First-principles data

We ran ωB97M-V/SMD//B3LYP-D4 on the aqueous cleavage of the Si-O bond of Si(OH)2-O in the ring Si(OH)2O(SiH2O)3 (a cluster model of SiO2) by F⁻ with NH4⁺ (3 more waters included explicitly, 1 mol dm⁻³ etchant with its components already associated, proceeds associatively) (remark: this method missed its lab check; the change with temperature is unreliable) and found that its Gibbs energy barrier at 80 °C (largest rise from the reactants or any minimum reached first) is 71.7 kJ/mol and its log10 of the Eyring rate per bond in s⁻¹ (80 °C, 1 mol/L of preassociated etchant) is 2.3.
We ran ωB97M-V/SMD//B3LYP-D4 on the oxidation by H₂O₂(aq) combined with F⁻ of the silicon-germanium bond in the SiH₂(OH)-GeH₃ cluster used to model SiGe (multi-step oxidation pathway, 3 extra explicit waters, 1 mol L⁻¹ pre-associated etchant) (remark: this method missed its lab check; the change with temperature is unreliable; ωB97M-V's barriers for Ge and SiGe are far above those from measured etch rates) and found that its Gibbs energy barrier at 80 °C (largest rise from the reactants or any minimum reached first) is 77.5 kJ/mol and its log10 of the Eyring rate per bond in s⁻¹ (80 °C, 1 mol/L of preassociated etchant) is 1.4.
We ran ωB97M-V/SMD//B3LYP-D4 on the aqueous cleavage of the Ge-H bond of GeH2(SiH3)-H (a cluster model of SiGe) by HF2⁻ with NH4⁺ (3 further explicit waters, etchant at 1 mol/L, its parts already together, direct path with no adduct) (remark: this method missed its lab check; the change with temperature is unreliable; ωB97M-V's barriers for Ge and SiGe are far above those from measured etch rates) and found that its Gibbs energy barrier at 80 °C (largest rise from the reactants or any minimum reached first) is 140.6 kJ/mol and its log10 of the Eyring rate per bond in s⁻¹ (80 °C, 1 mol/L of preassociated etchant) is -7.9.
When the aqueous cleavage of the Ge-N bond of GeF3-NHGe(OH)3 (a cluster model of the oxidised surface of a nitride of Ge) by H2O2 (keeping its O-O bond) (3 further explicit waters, etchant at 1 mol/L, associative path) is calculated with ωB97M-V/SMD//B3LYP-D4 (remark: this method missed its lab check; the change with temperature is unreliable; rough, as its top isn't a saddle), the Gibbs energy barrier at 80 °C (largest rise from the reactants or any minimum reached first, even off the path) is 52.3 kJ/mol and the log10 of the Eyring rate per bond in s⁻¹ (80 °C, 1 mol/L of etchant) is 5.1.
When the aqueous cleavage of the Si-Cl bond of Si(SiH3)3-Cl (a cluster model of silicon after a halogen's etch) by water (helped by F⁻) (3 extra explicit H2O, [etchant] = 1 M, direct route, no adduct) is calculated with ωB97M-V/SMD//B3LYP-D4 (remark: this method missed its lab check; the change with temperature is unreliable; another of the molecules may react from a side branch more easily; rough, as its top isn't a saddle), the Gibbs energy barrier at 80 °C (largest rise from the reactants or any minimum reached first) is 46.6 kJ/mol and the log10 of the Eyring rate per bond in s⁻¹ (80 °C, 1 mol/L of etchant) is 6.0.
We ran ωB97M-V/SMD//B3LYP-D4 on Si–N bond cleavage by aqueous H₂PO₄⁻ in the silicon nitride cluster model Si(NHSiH₃)₂(NH₂)-NH₂ (3 added explicit waters, c(etchant) = 1 mol/L, along the associative path) (remark: this method missed its lab check; the change with temperature is unreliable; ωB97M-V's Si-N barriers are far below those from measured etch rates) and found that its Gibbs energy barrier at 80 °C (largest rise from the reactants or any minimum reached first) is 44.0 kJ/mol, its log10 of the Eyring rate per bond in s⁻¹ (80 °C, 1 mol/L of etchant) is 6.4, its Gibbs energy barrier at 160 °C (largest rise from the reactants or any minimum reached first) is 59.6 kJ/mol and its log10 of the Eyring rate per bond in s⁻¹ (160 °C, 1 mol/L of etchant) is 5.8.
We ran ωB97M-V/SMD//B3LYP-D4 on Si–Si bond cleavage in the SiGeSn cluster model Si(SiH₃)(SnH₃)(OH)-SiH₃ by HF₂⁻ in aqueous solution (3 added explicit waters, c(etchant) = 1 mol/L, along the associative path) (remark: this method missed its lab check; the change with temperature is unreliable) and found that its Gibbs energy barrier at 80 °C (largest rise from the reactants or any minimum reached first) is 81.6 kJ/mol and its log10 of the Eyring rate per bond in s⁻¹ (80 °C, 1 mol/L of etchant) is 0.8.
We ran ωB97M-V/SMD//B3LYP-D4 on rupture of the Si-O bond of SiF₂-O in cyclic SiF₂O(SiH₂O)₃ by H₃PO₄ in water, SiF₂O(SiH₂O)₃ serving as a cluster model of SiO₂ (3 added explicit waters, c(etchant) = 1 mol/L, along the associative path) (remark: this method missed its lab check; the change with temperature is unreliable) and found that its Gibbs energy barrier at 80 °C (largest rise from the reactants or any minimum reached first) is 70.5 kJ/mol, its log10 of the Eyring rate per bond in s⁻¹ (80 °C, 1 mol/L of etchant) is 2.4, its Gibbs energy barrier at 160 °C (largest rise from the reactants or any minimum reached first) is 89.8 kJ/mol and its log10 of the Eyring rate per bond in s⁻¹ (160 °C, 1 mol/L of etchant) is 2.1.
When the oxidation by aqueous Br₂ of the Si–Si bond in silicon modeled as a Si(SiH₃)(OH)₂–SiH₃ cluster (oxidation in a single elementary step, 1 molar etchant, 3 more waters included explicitly) is calculated with ωB97M-V/SMD//B3LYP-D4 (remark: this method missed its lab check; the change with temperature is unreliable), the Gibbs energy barrier at 80 °C (largest rise from the reactants or any minimum reached first) is 81.7 kJ/mol and the log10 of the Eyring rate per bond in s⁻¹ (80 °C, 1 mol/L of etchant) is 0.8.
When the aqueous cleavage of the Si-O bond of Si(OH)3-OC(O)CH3 (a cluster model of deposited SiO2) by water (neat H₂O, associative path, 3 added explicit H₂O) is calculated with ωB97M-V/SMD//B3LYP-D4 (remark: this method missed its lab check; the change with temperature is unreliable; rough, as its top isn't a saddle), the Gibbs energy barrier at 80 °C (largest rise from the reactants or any minimum reached first) is 56.0 kJ/mol, the log10 of the Eyring rate per bond in s⁻¹ (80 °C, in pure water) is 4.6, the Gibbs energy barrier at 160 °C (largest rise from the reactants or any minimum reached first) is 70.0 kJ/mol and the log10 of the Eyring rate per bond in s⁻¹ (160 °C, in pure water) is 4.5.
We ran ωB97M-V/SMD//B3LYP-D4 on aqueous-phase Si–H scission by OH⁻ in the Si(SiH₃)₃-H cluster model of Si (1 extra explicit H2O, 1 M etchant, associative mechanism) (remark: this method missed its lab check; the change with temperature is unreliable; with so few waters the barrier may be far off) and found that its Gibbs energy barrier at 80 °C (largest rise from the reactants or any minimum reached first) is 57.8 kJ/mol and its log10 of the Eyring rate per bond in s⁻¹ (80 °C, 1 mol/L of etchant) is 4.3.
When aqueous-phase Zr–O bond breaking by the HF₂⁻ anion in zirconium silicate modeled by the ZrF₃-OSi(OH)₃ cluster (plus 3 explicit H2O, etchant conc. 1 M, route beginning with attachment of the incoming group to the metal) is calculated with ωB97M-V/SMD//B3LYP-D4 (remark: this method missed its lab check; the change with temperature is unreliable; the metal has fewer neighbors than in many solids, so may react far more easily than its film; the metal may hold too few waters; ωB97M-V's barriers on metals are below measured ones; forms with a further bridge, which can be much lower, were left out), the Gibbs energy barrier at 80 °C (largest rise from the reactants or any minimum reached first) is 35.4 kJ/mol and the log10 of the Eyring rate per bond in s⁻¹ (80 °C, 1 mol/L of etchant) is 7.6.